Simulation summary

compound & symmetry & case & theory & remark & electron effective mass m* [m_0] \\
\hline
Ni3ZnO7 & R-3 & - & AM05 & - & 1.60 \\
Cd5ZnSTe5 & Pmm2 & - & r²SCAN & - & 0.10 \\
BaPbSn2O6 & Amm2 & -0.5% biaxial strain in the (001) plane & GGA-PBEsol & - & 0.30 \\
C10H5ClF2P2OS & P-1 & - & LDA & - & 4.65 \\
Pb2HfZrO6 & P4/mmm & constrained to the Pb2HfTiO6 lattice & r²SCAN & - & 0.27 \\
CdMnTe2 & Cm & biaxially strained by +1% in the (001) plane & GGA-PBEsol & - & 1.22 \\
LiAlSiGeO6 & P2 & biaxially strained by +0.5% in the (010) plane & r²SCAN & - & 0.52 \\
CdIn4P4S & R3m & - & PBEsol+D3 & - & 0.06 \\
Rb2SrSn2S4 & C2/m & +2% biaxial strain in (001), no Poisson relaxation & WC & - & 0.43 \\
CaO6Br2 & C2/c & - & TPSS & doubtful & 1.16 \\
C14H16N2Se6 & P-1 & pressurized to 4 GPa & HSE06+D3(BJ) & - & 1.35 \\
discandium trisulfide & Fddd & - & HSE & doubtful & 0.45 \\